First-principles data

La₅Pt₄AuAl₁₅ (I4mm); DFT-r2SCAN; elastic constant (C11): 159 GPa; elastic constant (C12): 48.7 GPa; elastic constant (C13): 73.8 GPa; elastic constant (C33): 161 GPa; elastic constant (C44): 53.2 GPa; elastic constant (C66): 48.9 GPa
CaLa₃Cu₂ (Pmc2₁); DFT-r2SCAN; formation energy: -0.08 eV/atom
BiMg₂ScO₆ (R3); DFT-r2SCAN; electron mass (in the ab plane): 0.62 m_e; electron mass (along c): 0.73 m_e
SrIrAs (I41md); DFT-r2SCAN; mean Bader charge (Sr): 1.42 e; mean Bader charge (Ir): -0.95 e; mean Bader charge (As): -0.47 e
K4Ge9O20 (I41/a); DFT-r2SCAN; gap slope with pressure: 75.2 meV/GPa; calculated gap slope with log volume: -4.47 eV; calculated least direct gap slope with log volume: -4.59 eV; hydrostatic bulk modulus: 59.4 GPa
HgRe2O8 (P-3); r²SCAN+rVV10; mean Bader basin volume (Hg): 17.4 Å³; mean Bader basin volume (Re): 12.2 Å³; mean Bader basin volume (O): 17.4 Å³
C₈H₅NO₂ (P1̄); r²SCAN+rVV10; elastic constant (C24): -3.0 GPa; elastic constant (C25): -6.2 GPa; elastic constant (C26): 3.2 GPa; elastic constant (C34): -9.7 GPa; elastic constant (C35): -8.7 GPa; elastic constant (C36): 4.3 GPa
Cs₄TlCl₆ (R3̄); r²SCAN+rVV10; electrons per atom (filled shells, Cs 5p): 6.0; band centre from the valence band top (filled shells, Cs 5p): -7.17 eV; electrons per atom (filled shells, Tl 6s): 1.5; band centre from the valence band top (filled shells, Tl 6s): -4.46 eV; electrons per atom (filled shells, Tl 6p): 1.1; electrons per atom (filled shells, Cl 3p): 5.7
Rb₂TlAs (P2₁/m); r²SCAN+rVV10; elastic constant (C46): 4.1 GPa
NaBa₄Bi₃O (I4/mcm); r²SCAN+rVV10; electrons per atom (filled shells, O 2p): 5.3; band centre from the valence band top (filled shells, O 2p): -3.09 eV
Ca₄GeN₄ (P2₁/c); r²SCAN shifted to the HSE06 gap; refractive index at long wavelengths: 2.29; electronic permittivity: 5.23; refractive index at 589 nm: 2.43; birefringence at long wavelengths: 0.079; birefringence at 589 nm: 0.107; onset of direct absorption at 1 per μm: 2.55 eV
KZnBi (P6₃/mmc); r²SCAN+rVV10; mean Bader basin volume (K): 23.3 Å³; mean Bader basin volume (Zn): 25.0 Å³; mean Bader basin volume (Bi): 49.6 Å³
C8H7Cl2N3S (P-1); r²SCAN+rVV10; gap slope with pressure: -206 meV/GPa; calculated gap slope with log volume: 2.29 eV; calculated least direct gap slope with log volume: 1.64 eV; hydrostatic bulk modulus: 11.1 GPa
Fe3Ni (I4/mmm); DFT-r2SCAN; unscreened plasma energy of free electrons: 6.78 eV; lowest plasmon: 12.04 eV; plasmonic quality −ε1/ε2 at 633 nm: 0.30; sunlight absorbed by an opaque piece: 34 %; daylight through a 10 nm film: 21 %; width of hyperbolic range: 0.00 eV
Mg₂ScUN₄ (P2/m); DFT-HSE06; calculated least direct gap: 2.68 eV
Sr₃CaMnTi₃O₁₂ (Pma2); r²SCAN+U; energy above hull: 18 meV/atom; density: 4.99 g/cm³
L12 MnNi3 (Pm-3m); DFT-r2SCAN; states at the Fermi level: 0.44 per eV per atom
Co₂PdPt₃ (P4/mmm); DFT-r2SCAN; sizes of spin moments (with spin-orbit coupling, Co): 2.21 μB; sizes of spin moments (with spin-orbit coupling, Pd): 0.19 μB; sizes of spin moments (with spin-orbit coupling, Pt): 0.37 μB; net spin moment (with spin-orbit coupling): 5.44 μB per formula unit
RbCaZnCl₅ (C2/c); r²SCAN+rVV10; quadrupole coupling size (Ca): 3.23 MHz; highest NQR line (Ca): 0.687 MHz; field gradient Vzz (Zn): -1.32 ×10²¹ V/m²; field gradient's asymmetry (Zn): 0.72; quadrupole coupling size (Zn): 3.90 MHz; highest NQR line (Zn): 1.08 MHz
AgCu₃S₂ (Ibam); DFT-r2SCAN; distance to the next valence band: 0.42 eV
Ca₂SiO₄ (P2₁/m); r²SCAN shifted to the HSE06 gap; refractive index at long wavelengths: 1.70; electronic permittivity: 2.88; refractive index at 589 nm: 1.71; birefringence at long wavelengths: 0.029; birefringence at 589 nm: 0.029; Abbe number: 58; vs expt.: Ca2SiO4 (larnite): refractive index = 1.715 (at 589 nm, single tabulated value); Ca2SiO4 (β, P21/c): size of the birefringence = 0.016
BaPtInSn2 (Imm2), 119Sn Mössbauer spectrum; DFT-r2SCAN; mean isomer shift against CaSnO3 or SnO2: 2.13 mm/s
La3Pt8In (R3m); DFT-r2SCAN; plasma frequency: 2.93 eV; rms Fermi velocity: 3.32 ×10⁵ m/s; resistivity times mean free path: 20.6 ×10⁻¹⁶ Ω m²; lowest plasma frequency: 2.78 eV; highest plasma frequency: 3.00 eV; resistivity times mean free path along best axis: 19.4 ×10⁻¹⁶ Ω m²
antiperovskite Ti₃TlN; DFT-r2SCAN; nearest neighbours (Ti–N): 2.10 Å; nearest neighbours (Ti–Tl): 2.97 Å